According to r2SCAN, Sr2SnO2S2 in C2/m has an average distance d_avg from S to the 2 nearest atoms of 2.663 Å.
At the r2SCAN level, Si2S3O in C2 shows an average distance d_avg from S to the 2 nearest atoms of 2.129 Å and an average distance d_avg from O to the 2 nearest atoms of 1.640 Å.
At the r2SCAN level, Ba2Ag2S3O in Fmmm shows an average distance d_avg from S to the 2 nearest atoms of 2.483 Å.
According to r2SCAN, KAuS in Pnma (remark: doubtful: two programs disagree under PBEsol) has an average distance d_avg from S to the 2 nearest atoms of 2.328 Å.
At the r2SCAN level, K2Au2SeS3 in Amm2 shows an average distance d_avg from S to the 2 nearest atoms of 2.376 Å.
At the r2SCAN+D3(BJ) level, ordered P2Se0.25S0.75 in P1 shows an average distance d_avg from S to the 2 nearest atoms of 2.155 Å.
According to r2SCAN+D3(BJ), ordered HgSe0.5S0.5 in P1 has an average distance d_avg from S to the 2 nearest atoms of 2.394 Å.
At the r2SCAN level, Rb2Au2SeS in Amm2 (remark: doubtful: two programs disagree under PBEsol) shows an average distance d_avg from S to the 2 nearest atoms of 2.319 Å.
According to r2SCAN, Rb4Pd2SeS3 in Cm has an average distance d_avg from S to the 2 nearest atoms of 2.395 Å and an average distance d_avg from Se to the 2 nearest atoms of 2.491 Å.